## Mn solute at the Σ13(510)[001] symmetric tilt grain boundary of fcc Cu, 1.02 solute atoms per nm²
DFT (r2SCAN) results
remark: this method missed its lab check
segregation energy at the most favorable segregation site, referenced to the lowest-energy bulk Cu site (negative means segregation is favorable): -0.60 eV